Calculated properties

hexagonal CoHfP (space group P-62m) was studied in TPSS (remark: doubtful: it includes the strain energy of another functional's geometry), where its formation enthalpy equals -1.07 eV atom⁻¹.
Within SevenNet-0 (machine-learned potential), tetragonal Cr7Ir (space group I4/mmm) (remark: without LO-TO splitting) is found to have a highest-frequency Γ mode without LO–TO splitting of 232 cm-1.
Sc4B2SbTe (space group P-6m2) was studied in SevenNet-0 (machine-learned potential), where its C44 equals 35.17 GPa, its isotropic Poisson ratio (VRH) equals 0.336, its longitudinal acoustic velocity (polycrystalline average) equals 4.671 km s⁻¹, its transverse wave speed c_T in a polycrystalline solid equals 2.322 km s⁻¹ and its elastic Debye temperature θ_D equals 287.4 K.
Within DFT-r2SCAN, cubic IrMgNiZr (space group F-43m) is found to have a V/N of 15.8 Å³ per atom.
Within DFT-PBEsol, Cs2Na3LiAsP (space group Pm) (remark: without LO-TO splitting) is found to have a highest-frequency Γ mode without LO–TO splitting of 294 cm-1.
monoclinic AsIr2SbTe2 (space group Pm) was studied in DFT-PBEsol, where its density of states N(E) averaged over approximately E_F ± 0.4 eV equals 0.093 states/eV per atom, its maximum zone-centre vibrational frequency of the computational cell equals 251.9 cm-1 and its mixing enthalpy with respect to Pmn21 IrAsTe and Pmn21 IrSbTe equals 21.86 meV/atom.
CaAg2Te2 (space group P-3m1) was studied in DFT-PBEsol, where its elastic Debye temperature θ_D equals 167.3 K.
Na5InO4 (space group P2/m) was studied in DFT-PBEsol, where its K_0 equals 58 GPa.
Within DFT-r2SCAN, rhombohedral Mg3STe3Zn (space group R3m) (remark: without LO-TO splitting) is found to have a highest-frequency Γ mode without LO–TO splitting of 299 cm-1.
Within DFT-PBEsol, tetragonal Al7AuLa2 (space group P-4m2) is found to have a lowest zone-center optical phonon frequency (negative if imaginary) of 23.70 cm-1.
Within DFT-r2SCAN, rhombohedral BeHgS4Zn2 (space group R3m) (-1.5% [1-100] uniaxial strain) is found to have a static k value of 11.0.
monoclinic C2Ta2TiW (space group Pm) was studied in DFT-PBEsol, where its density of states N(E) averaged over approximately E_F ± 0.2 eV equals 0.300 states/eV per atom, its free-carrier plasma energy averaged over all directions equals 2.545 eV and its orientationally averaged ρλ figure of merit equals 27.71 10⁻¹⁶ Ω m².